Calculations on an O atom (bonded to 1 In, 2 Ga and 1 Zn; 2.87 Å from the defect) at an O vacancy (charge 0; the missing O was bonded to 1 Ga and 3 Zn; nearest metals Ga at 1.5 Å, Zn at 1.5 Å, Zn at 2.6 Å, Zn at 2.7 Å and Ga at 3.6 Å) in InGaZnO<sub>4</sub> in the amorphous state with LAK on r²SCAN geometries (remark: such values missed their lab check; a learned potential made the glass) yield a ¹⁷O quadrupole coupling constant (C_Q) of 3.53 MHz.